MoSTe (Cm), sheet, 2 layers by DFT-LDA → cleavage energy 0.3 J m-2
NiCrO4 (nickel chromate) (No. 12), free-standing 2D crystal, 2 layers by PBE+D3(BJ) → cleavage energy 0.3 J m-2
GeSb2SeTe3 (No. 160), free-standing 2D crystal, 1 layer by rVV10 → cleavage energy 0.5 J m-2
Sb2SeTe2 (R3m), sheet, 1 layer by PBE+D3(BJ) → cleavage energy 0.5 J m-2
ordered In0.5Ga0.5S (No. 186), free-standing 2D crystal, 1 layer by SevenNet-0+D3(BJ) (machine-learned potential) → cleavage energy 0.3 J m-2
WMoS4 (Cm), sheet, 1 layer by r2SCAN+D3(BJ) → cleavage energy 0.4 J m-2
ScBiSb2Te6 (No. 8), free-standing 2D crystal, 3 layers by PET-OMAD-S+D3(BJ) (machine-learned potential) → cleavage energy 0.8 J m-2
BiSbSe3 (No. 160), free-standing 2D crystal, 1 layer by PBE+D3(BJ) → cleavage energy 0.4 J m-2
rhombohedral tungsten disulfide, free-standing 2D crystal, 4 layers by DFT-LDA → cleavage energy 0.2 J m-2
1T-hafnium disulfide, free-standing 2D crystal, 2 layers by DFT-LDA → cleavage energy 0.2 J m-2
Janus SnSSe, free-standing 2D crystal, 3 layers by PBE+D3(BJ) → cleavage energy 0.4 J m-2
ε-gallium telluride, free-standing 2D crystal, 3 layers by PBE+D3(BJ) → cleavage energy 0.3 J m-2
WMoS2Se2 (Cm), sheet, 3 layers by r2SCAN+D3(BJ) → cleavage energy 0.5 J m-2
TaInPI (No. 156), free-standing 2D crystal, 3 layers by rev-vdW-DF2 → cleavage energy 0.3 J m-2
WSSe (No. 156), free-standing 2D crystal, 1 layer by r2SCAN+D3(BJ) → cleavage energy 0.5 J m-2
1T-VS2 (P-3m1), sheet, 1 layer by r2SCAN+D3(BJ) → cleavage energy 0.5 J m-2